DFT results

monoclinic Fr₂WF₇ (No. 15)
functional: r²SCAN+U
hole mass (along b): 44 m_e

trigonal HgGeAsBr (No. 156)
functional: r²SCAN+rVV10
hole mass (in the ab plane): 2.4 m_e
hole mass (along c): 0.21 m_e

CuTcF7 (C2/c)
functional: r2SCAN
hole mass (normal to the bc plane): 4.3 m_e
hole mass (along b): 8.7 m_e
hole mass (along c): 8.7 m_e

orthorhombic Cs₄RbI₅ (No. 71)
functional: r²SCAN+rVV10
hole mass (along a): 2.9 m_e
hole mass (along b): 2.9 m_e
hole mass (along c): 3.3 m_e